Computed values

r²SCAN+D3(BJ) gives ScTeS$_{2}$ (space group P2$_{1}$/m) an average volume per atom of 21.0 Å3/atom.
HSE predicts that Cd$_{3}$Zn$_{3}$S$_{4}$Se$_{2}$ (space group C2) has an average volume per atom of 23.7 Å3/atom.
GGA-PBEsol predicts that Fe5Ag3PtNi (space group Pmm2) has an average volume per atom of 13.4 Å3/atom.
GGA-PBEsol gives Mn$_{5}$Fe$_{2}$ (space group C2/c) an average volume per atom of 10.2 Å3/atom.
GGA-PBEsol gives Cu$_{2}$Bi$_{2}$HfO$_{4}$SeS (space group Cmcm) an average volume per atom of 14.6 Å3/atom.
SevenNet-l3i5 (machine-learned potential) gives SrCaRuCuO$_{6}$ (space group R3) an average volume per atom of 12.2 Å3/atom.
EAM (force field) gives Cu5Pt3Ni6 (space group Cm) an average volume per atom of 11.8 Å3/atom.
DFT-LDA predicts that Zr$_{3}$TiO$_{8}$ (space group Immm) has an average volume per atom of 11.9 Å3/atom.
r²SCAN gives Ca2Au10AlGa (space group P-4m2) an average volume per atom of 19.0 Å3/atom.
r²SCAN+D3(BJ)-ATM predicts that RaAs$_{2}$O$_{6}$ (space group P-31m) has an average volume per atom of 13.9 Å3/atom.
r²SCAN+D3(BJ) predicts that BaCaAuO$_{2}$Cl (space group P2/m) has an average volume per atom of 22.0 Å3/atom.
GGA-PBEsol predicts that Mg$_{3}$Y$_{2}$ (space group P4/mmm) has an average volume per atom of 25.8 Å3/atom.